Computed values

Formula  Symmetry  Theory  Remark  Result
LiInTe2  #160  optB88-vdW  doubtful: it includes the strain energy of another functional's geometry  ΔHf -0.57 eV per atom
TaVMoP3  #174  DFT-PBEsol  -  crystal density 8.207 g/cc; mean nearest-neighbour distance 2.416 Å; lattice constant a 5.540 Å; lattice constant c 3.203 Å; mean distance between the vanadium site and the 6 closest atoms 2.387 Å
Sr2GaSbO6  #127  vdW-DF-cx  doubtful: it includes the strain energy of another functional's geometry  ΔHf -2.38 eV per atom
TiSi2  #225  DFT-PBEsol  doubtful  largest atomic spin magnetic moment 0.143 Bohr magnetons